Simulation summary

the reaction N(CH3)2* + N2H4* → HN(CH3)2* + NH2NH* on Mo(110); RPBE//rev-vdW-DF2 (remark: not checked against measurements); ΔE_rxn (species adsorbed separately): -0.64 eV
non-crystalline Si₃N₄ with 4.3 surface NH₂ and 4.3 surface NH per square nanometer, reaction NH2* + AcOH → OAc* + NH3 (AcOH = acetic acid), slab cell with a surface area of 1.16 nm²; ωB97M-V//r2SCAN+rVV10 (remark: not checked against measurements; its edge-sharing tetrahedra may be unusually reactive; one patch of a glass that a learned potential made; the slab has a lower form); energy of the adsorbed products relative to the separated reactants: -1.02 eV; ΔE, separated reactants → separated products: -0.69 eV; energy of desorption of the volatile product: 0.34 eV
the reaction CH3CHC(O)CHCCHCHCH* → CH3CHC(O)CHCCHCHC* + H* on Ru(0001); RPBE//rev-vdW-DF2 (remark: not checked against measurements); ΔE_rxn (species adsorbed separately): -0.26 eV
amorphous SiO₂ film surface with an areal OH density of 4.1/nm², reaction O-H* + HfCp(NMe2)3 → O-Hf(C5H5)(NMe2)2* + HNMe2 (HfCp(NMe2)3 = (cyclopentadienyl)tris(dimethylamido)hafnium) at a full inhibitor layer of bis(dimethylamino)dimethylsilane (bound by SiMe2(NMe2)2 + H* → SiC4H12N* + C2H7N; 2.1 per nm²), slab cell with a surface area of 1.45 nm²; ωB97M-V//r2SCAN+rVV10 (remark: not checked against measurements; includes a rearrangement of the surface; one patch of a glass that a learned potential made; the slab has a lower form); energy of the adsorbed products relative to the separated reactants: -1.39 eV; ΔE, separated reactants → separated products: -0.82 eV
the reaction CCHCHCCHCHCH2CO* → CCHCHCCHCHCHCO* + H* on Rh(211); rev-vdW-DF2 (remark: not checked against measurements); ΔE_rxn (species adsorbed separately): -0.10 eV
surface reaction SiBrI(a) → SiBr(a) + I(a) on the Si termination of hexagonal MoSi₂(10-11); RPBE//rev-vdW-DF2 (remark: not checked against measurements; the surface itself rearranges); ΔE_rxn (species adsorbed separately): -0.57 eV
the reaction H2O* → OH* + H* on Al-terminated RuAl(100) precovered with 20.5 O per nm², 1.07 nm² cell; rev-vdW-DF2 (remark: not checked against measurements; the surface itself rearranges; an adsorbed state may be short-lived; the layer rearranges into a higher form than its reference, and a lower one may exist; the layer has a lower arrangement that the search missed; may include a further rebuilding of the surface); ΔE_rxn (species adsorbed separately): -1.91 eV
amorphous Ta₂O₅ (4.7 OH per nm²) with Ru(EtCp)2 chemisorbed at a surface O-H site as O-Ru(EtCp)* after loss of one ethylcyclopentadiene molecule, reaction Ru(EtCp)* + H2 → RuH* + EtCpH, slab cell with a surface area of 1.27 nm²; r2SCAN+rVV10 (remark: not checked against measurements; a structure isn't fully relaxed; one patch of a glass that a learned potential made; other bonds change too; the slab has a lower form); ΔE, separated reactants → separated products: 4.24 eV; energy of desorption of the volatile product: 4.06 eV
amorphous HfO₂ film surface with an areal OH density of 6.7/nm², reaction Hf(NMe2)4 → HfC8H24N4(H)* (in which the surface's O-H bond parts, with what it took from the surface in brackets; Hf(NMe2)4 = tetrakis(dimethylamido)hafnium) at a full inhibitor layer of butylphosphonic acid (bound by BuPO3H2 + OH* → PC4H10O3* + H2O; 3.3 per nm²), less one molecule per cell,, slab cell with a surface area of 1.19 nm²; ωB97M-V//r2SCAN+rVV10 (remark: not checked against measurements; one patch of a glass that a learned potential made); energy of the adsorbed products relative to the separated reactants: -1.97 eV
dissociation of adsorbed AlH₂(N(CH₃)₂) into adsorbed AlH₂ and adsorbed N(CH₃)₂ on Al-terminated Al₃Ti(110); r2SCAN+rVV10//rev-vdW-DF2 (remark: this method puts whole depositions too far uphill); ΔE_rxn (species adsorbed separately): 0.31 eV
clean In₀.₅Ga₀.₅As(110) slab, etch step *AsH2 + *AsH → *As + AsH3(g) (AsH3 forming from AsH2 and a neighbouring AsH; once the site has reacted with 3 HF), A = 1.46 nm² per surface cell; ωB97M-V//r2SCAN+rVV10 (remark: not checked against measurements; the alloy is an ordered stand-in; the initial surface may have a lower form); ΔE_rxn (to separated products): 1.61 eV; ΔE_rxn (to adsorbed products): 0.67 eV
TiN(100) (clean surface), reaction CF3C2H4SH → C3H4F3S* + H* (by S-H scission, with the H going to the surface's N), slab cell with a surface area of 1.16 nm²; RPBE//r2SCAN+rVV10 (remark: not checked against measurements); energy of the adsorbed products relative to the separated reactants: 0.21 eV
SiF₄(a) → SiF₃(a) + F(a) on the Ir(111) facet; optB88-vdW//rev-vdW-DF2 (remark: not checked against measurements); ΔE_rxn (species adsorbed separately): 0.51 eV
bare Cu(111), reaction Si(nPr)Cl3 → Si(nPr)Cl2* + Cl* (Si(nPr)Cl3 = trichloro(propyl)silane), 0.88 nm² cell; RPBE//r2SCAN+rVV10 (remark: not checked against measurements); energy of the adsorbed products relative to the separated reactants: 0.59 eV
reaction Co(acac)3* → Co(acac)2* + acac* on Al/Co-terminated CoAl(110), acac: acetylacetonate; RPBE//rev-vdW-DF2 (remark: this method puts whole depositions too far uphill); ΔE_rxn (species adsorbed separately): -0.80 eV
Si0.5Ge0.5(100)-(2×1), with one Cl on each dimer atom, reaction Cl* + SiHCl3 → H* + SiCl4, 1.22 nm² cell; HSE06-D3(BJ)//r2SCAN+rVV10 (remark: not checked against measurements; one random arrangement of the alloy); energy of the adsorbed products relative to the separated reactants: -0.59 eV; ΔE, separated reactants → separated products: -0.15 eV; energy of desorption of the volatile product: 0.44 eV